Calculated properties

strontium zinc silicide (Sr₄Zn₃Si) (space group #25) was studied in PBEsol, where its mean atomic volume equals 29.5 Å³ per atom.
Within HSE06, the Ag-In compound Ag₅In₂ (space group #2) is found to have a calculated energy gap of 0.00 eV.
Within optB88-vdW, S₂Se₂TiW (space group #156) (on the lattice of WZrS2Se2) is found to have a density of states within about 0.2 eV of the Fermi energy of 0.437 states/eV per atom.
YFeIrSi2 (space group I-4m2) (+2% biaxial strain in the (001) plane, other dimensions held) was studied in HISS+SOC, where its density of states within about 0.2 eV of the Fermi energy equals 0.260 states/eV per atom, its strain energy equals 16.19 meV per atom and its average in-plane stress (tensile positive) equals 8.049 GPa.
Within PBEsol, HfNb2Pd15Si3 (space group Cmmm) is found to have a density of states within about 0.4 eV of the Fermi energy of 0.618 states/eV per atom.
the Ru-Cu-Ir-Co compound Ru₆Cu₂IrCo₆ (space group #8) (+1.6% uniaxial strain along [001]) was studied in r²SCAN (remark: not the ground state), where its lattice parameter a equals 4.547 angstrom, its cell length b equals 7.848 angstrom, its c equals 10.85 angstrom, its mass per unit volume equals 11.10 g/cc, its mean nearest-neighbour distance equals 2.583 angstrom and its shortest Co nearest-neighbour distance equals 2.558 angstrom.
Within r²SCAN, chromium titanium zirconium nitride (CrTi₅ZrN₇) (space group #160) (remark: doubtful: it includes the strain energy of another functional's geometry) is found to have a formation energy of -1.77 eV/atom.
Within SCAN, 6H-CSi (space group #186) (+1.5% shear strain between [1-100] and [11-20]) is found to have a calculated direct band gap of 3.507 eV. Experimentally, unstrained CSi (cubic, F-43m) has a smallest direct gap of 6.0 eV (300 K).